Simulation summary

KAgH2 (potassium silver hydride) in I-42d by DFT-r2SCAN -> in-plane (ab) electron effective mass 0.48 m_e, effective electron mass in the c direction 0.38 m_e
Zn2Co3O8 (zinc cobalt oxide) in P6_3mc by r²SCAN+U -> average Bader charge of Zn 1.41 e, average Bader charge of Co 1.67 e, average Bader charge of O -0.98 e